[LDA] Al3Ga2As5 (11-20) in Cm, No. 8, 8.0 Å thick: electron affinity = 4.3 eV
[GGA-PBE] LiAlAs2O7 in C2, neutral O vacancy (next to 1 Al, 1 As and 1 Li), 33-atom cell: average outward movement of the atoms coordinating the defect site = 0.154 Å, largest displacement of a host atom = 0.720 Å
[MS2] AlGa3P2As2 (010) in Cm, No. 8, 6.0 Å thick (remark: doubtful: it includes the strain energy of another functional's geometry): surface energy = 0.9 J/m2
[LDA (VWN)] delta′-NbN (11-20) in P63/mmc, No. 194, 8.9 Å thick (remark: doubtful: it includes the strain energy of another functional's geometry): surface energy = 3.1 J/m2
[RPBE] zincblende SnGe (110), 4.4 Å slab, dangling bonds saturated with H: ionization energy = 4.9 eV
[r²SCAN] WTi5C6 in C2/m: DOS within ~0.4 eV of EF = 0.261 states/eV per atom
[LDA] Pt4SeS7 in P3m1, No. 156, sheet, 1L (remark: doubtful: it includes the strain energy of another functional's geometry): ΔHf = -0.4 eV atom⁻¹
[GGA-PBEsol] TiNbGe4 in F222, (110) surface, 8.6 Å film: work function Φ = 4.1 eV